With r²SCAN, we obtain for an O atom (of a hydroxyl; neighbours Ga at 1.94 Å (which has 4 O), Zn at 2.11 Å (4 O), In at 2.24 Å (6 O); H at 0.974 Å; 0.97 Å from the defect) at interstitial H (charge +1; as a hydroxyl; nearest metals Ga at 2.3 Å, Zn at 2.6 Å, In at 2.6 Å, Zn at 3.1 Å and Zn at 3.4 Å) in low-density amorphous structure of InGaZnO4 at 5.24 grams per cubic centimetre (remark: not checked against measurements; a learned potential made the glass; without the cell's charged background, about 0.2 eV higher per unit of positive charge; with the core hole its sign may differ) an initial-state ΔBE(O 1s) vs. the O mean in the defect-free film of 1.40 eV and an initial-state oxygen 1s core-electron binding energy minus that of the same atom without the defect of 2.13 eV.